Simulation summary

Co2 Ge1 Si1 in P4/mmm; LDA (VWN); net magnetization 0.24 μB per atom
Ba1 Cr1 Sb2 in I4/mmm, external pressure of 1.5 GPa; PBEsol; net magnetization 0.00 μB per atom
vanadium(IV) oxide in I4/m; LDA+U; net magnetization 0.33 μB per atom
K1 Ni1 O2 in I$\bar{4}$2d; LDA; net magnetization 0.00 μB per atom
O4 V1 W1 in Pmma; PBE; net magnetization 0.22 μB per atom
CoRh2 in Fm-3m; PBEsol; net magnetization 1.04 μB per atom
Mg6MnZnO8 in P4/mmm; PBE+U; net magnetization 0.31 μB per atom
Fe9 Gd1 Ge2 in I4$_{1}$/amd; PBE+U; net magnetization 0.97 μB per atom
Fe1 Ge2 Mn1 in P2$_{1}$; r2SCAN; net magnetization 1.08 μB per atom
Ca2 O6 V1 W1 in P2$_{1}$/c; r2SCAN; net magnetization 0.00 μB per atom
dimanganese diphosphate in P2$_{1}$/c, under biaxial strain of +1.6% in the (001) plane; HSE06 (remark: not the ground state); net magnetization 0.91 μB per atom
Mn6In2CN in P4/mmm, -1.5% biaxial strain in the (001) plane; LDA; net magnetization 0.68 μB per atom
AgFeO2 in R-3m; PBEsol; net magnetization 0.26 μB per atom
Zn4Co6O13 in Fmm2; r2SCAN; net magnetization 0.00 μB per atom
Hf1 O4 V1 in Pc, ↑↓↑↓ spin stacking of (001) planes; r2SCAN; net magnetization 0.00 μB per atom
Nb3VO8 in Cmmm; PBEsol; net magnetization 0.26 μB per atom
GeCrTe3, sheet, +3.2% biaxial strain in its plane; LDA; net magnetization 0.60 μB per atom
Cr1 Ga2 Mn1 in Fm$\bar{3}$m; PBE; net magnetization 1.11 μB per atom
Co2 Ir1 Ru1 in C2/m, -1.6% strain applied along the [010] axis; PBEsol; net magnetization 0.62 μB per atom
FeAl in Pm-3m; AM05; net magnetization 0.33 μB per atom
Mn3Ru3Ge2 in Amm2; PBEsol; net magnetization 0.90 μB per atom
Co3 Fe4 Ni1 in P4/mmm; LAK; net magnetization 2.31 μB per atom
Ni2 Pd1 in P$\bar{3}$m1; PBE; net magnetization 0.54 μB per atom
Mn3NiCu2Al6 in P2/m, at 4.5 GPa; PBE; net magnetization 0.50 μB per atom
B2 Co1 Fe2 Mn1 in Cm, +1.6% (001) biaxial strain, out-of-plane dimension fixed; r2SCAN; net magnetization 1.55 μB per atom
Hf1 Mo1 O8 Ti2 in Cmmm; PBE; net magnetization 0.16 μB per atom
Mn2 Pb1 Se1 Te2 in Imm2; LDA; net magnetization 1.66 μB per atom
O5 Rb1 V2 in Pmmn; HSE06; net magnetization 0.12 μB per atom
O4 Ti1 V1 in I$\bar{4}$m2; PBEsol; net magnetization 0.16 μB per atom
O8 Ti3 V1 in P$\bar{4}$m2; RPBE; net magnetization 0.08 μB per atom
Ni2 O4 Zn1 in I4$_{1}$/a, in the Cu$_{2}$ZnO$_{4}$ lattice; HSEsol; net magnetization 0.29 μB per atom
Cr2 Ga1 O6 V1 in C2; r2SCAN; net magnetization 0.00 μB per atom